Computed values

HBr-covered InP(110) (8.2 HBr/nm², initially bare), 1.47 nm² supercell
functional: HSE06//r²SCAN+rVV10
remark: a rebuilt layer, which a real surface needn't reach; r2SCAN+rVV10 missed its lab check on level shifts
E<sub>v</sub> of the slab's upper half relative to E<sub>vac</sub>: -6.32 eV
E<sub>CBM</sub> − E<sub>vac</sub> for the slab's top half: -4.05 eV

zinc-blende GeSi [F-43m], Zn on Ge's site, ordered model, charge -2
functional: hybrid DFT (HSE06)
zinc–silicon distance for the 4 closest silicon neighbors: 2.34 Å
Zn–Si stretching force constant for the 4 nearest Si neighbors: 6.5 eV/Å²

gas-phase reaction SiHBr3 → SiHBr2 + Br
functional: PBE0-D3(BJ)
bond dissociation enthalpy at 298 K: 368.0 kJ mol⁻¹
ΔS<sub>rxn</sub> at 298 K and 1 bar: 147 J/(mol K)

surface step CH<sub>3</sub>CH<sub>2</sub>C(C)O* + O* → CH<sub>3</sub>CHC(C)O* + OH* on the (10-15) face of ruthenium
functional: harmonic transition-state theory on optB88-vdW//rev-vdW-DF2
remark: the same calculation in rev-vdW-DF2 missed its lab check on barriers
base-10 logarithm of the per-site forward rate constant in s⁻¹ at 200 °C and unit coverages: -0.1
base-10 logarithm of the per-site forward rate constant in s⁻¹ at 300 °C and unit coverages: 2.2
base-10 logarithm of the per-site forward rate constant in s⁻¹ at 400 °C and unit coverages: 3.8
common logarithm of the rate constant of the back reaction in s⁻¹ per site, at 300 °C and unit coverages: 2.5